Calculated properties

PBEsol run on NiAl2 [Fm-3m] finished: volumetric mass density = 4.189 g/cc, avg. NN distance r_NN = 2.439 Å, a-axis length = 5.632 Å, avg. NN distance at the Ni site (8 neighbors) = 2.439 Å
PBEsol run on HfVB2 [Pmc21] finished: near-Fermi-level density of states (DOS, window half-width ≈ 0.2 eV) = 0.376 states/eV per atom